Simulation summary

Compound & Space group & Case & experiment & Functional & Result \\
\hline
CaZn4Te5 & I-4m2 & - & - & PBEsol & computed minimum direct band gap 1.205 eV \\
AlGa2InSb4 & I-4, tetragonal & - & - & PBEsol & computed minimum direct band gap 0.255 eV \\
Zn2AgCuRb2Se4 & C2/m, monoclinic & - & - & HSE06 & computed minimum direct band gap 2.758 eV \\
Al3InSb2As2 & Cm, monoclinic & -0.8% isotropic strain within the (010) plane & - & HSE06 & computed minimum direct band gap 0.713 eV; strain energy 1.384 meV atom⁻¹; average of the two in-plane principal stresses (tension taken as positive) -1.018 GPa \\
PbMg2SiSb4 & I-4, tetragonal & -1.6% isotropic strain within the (001) plane & - & HSE12 & computed minimum direct band gap 1.085 eV; strain energy 3.033 meV atom⁻¹; average of the two in-plane principal stresses (tension taken as positive) -0.934 GPa \\
Zn3HgS3Te & R3m, rhombohedral & - & - & HISS & computed minimum direct band gap 0.171 eV \\
Al5BN6 & P31m, trigonal & - & - & HSE06 & computed minimum direct band gap 5.998 eV \\
strontium selenide & R3m, rhombohedral & - & SrSe (NaCl structure, Fm-3m): smallest direct gap = 4.47 eV (2 K, at X) & MS-PBEl & computed minimum direct band gap 3.258 eV \\
InRhNbLi & F-43m, cubic & - & - & HSE06 & computed minimum direct band gap 1.469 eV; mh* (harmonic average over directions) 0.325 m₀ \\
TiNa2TeO6 & R3, rhombohedral & - & - & HSE06 & computed minimum direct band gap 4.585 eV \\
gallium niobate & I-4, tetragonal & +2% [110] uniaxial strain & - & PBEsol & computed minimum direct band gap 5.090 eV \\
MgLu2O4 & Cmce & - & - & DD-PBE0 & computed minimum direct band gap 6.123 eV \\